First-principles data

- delafossite AgO2Sc: DFT (r2SCAN) V/N 13.8 A^3/atom
- tetragonal AlGa2Ni3 in P4/mmm, tetragonal, (110)-oriented surface, 8.1 Å film: r²SCAN+rVV10 work function 4.85 eV
- ScPt2Ga7 in Fmmm: DFT-PBEsol N(E) within ~0.4 eV of E_F 0.273 states/eV per atom
- tetragonal FePdPtV in I-4m2, tetragonal, (100)-oriented surface, 7.5 Å film: DFT (r2SCAN) (remark: doubtful) magnetic moment per atom 0.90 μ_B/atom
- orthorhombic BaS3Te in Pnma, orthorhombic, (001)-oriented surface, 22.0 Å film: DFT (r2SCAN) ionisation energy 5.06 eV
- monoclinic AlF6In2 in C2/m, monoclinic, (010)-oriented surface, 3.6 Å film: r²SCAN+D4 (remark: doubtful) work function 5.59 eV
- tetragonal HfPdTaTi in P4mm, tetragonal, (110)-oriented surface, 9.1 Å film: DFT (r2SCAN) E_surf 2.09 J/m2
- triclinic As2Ga7N2P3 in P1, triclinic, carbon substituting for nitrogen (site 2 of 2), 1 in 4: r²SCAN+D3(BJ)-ATM computed largest energy gap near the Fermi level 0.312 eV, computed HOMO-LUMO gap 0.000 eV
- monoclinic Mo3S6Se4W2 in Cm, monoclinic, 2D sheet, 2 layers: rVV10 m_h* (harmonic average over directions) 1.115 m_e
- tetragonal Al2SrTe4 in P4/nbm, tetragonal, (101)-oriented surface, 7.7 Å film: hybrid DFT (HSE06) computed bandgap energy 2.50 eV
- tetragonal Co4FeMn5 in P4/mmm, tetragonal: PBEsol+DMFT largest local d moment surviving at long times in the paramagnet 3.250 Bohr magnetons, largest equal-time local magnetic moment of any d shell 3.478 Bohr magnetons
- Hf5N4 in R-3m, (10-11) surface, 5.5 Å film: DFT-PBEsol (remark: doubtful: the cells may differ in a second way, such as a distortion that only some of them made, so their differences needn't come from the stated change) E_surf 2.50 J/m2
- Zr2Pd2Ag2InAl in P-4m2, neutral In-on-Pd antisite, 32-atom cell: DFT (r2SCAN) N(E) within ~0.4 eV of E_F 0.323 states/eV per atom
- NaIBr3 in P-1: PET-OMat-S (machine-learned potential) (remark: without LO-TO splitting) top zone-centre optical mode 200 cm-1
- trigonal HfN2Zn in P3m1, trigonal, (11-20)-oriented surface, 8.1 Å film: DFT (r2SCAN) E_surf 1.74 J/m2
- orthorhombic CaIn2Ni in Cmcm, orthorhombic, (001)-oriented surface, 15.0 Å film: hybrid DFT (HSE06) computed bandgap energy 0.00 eV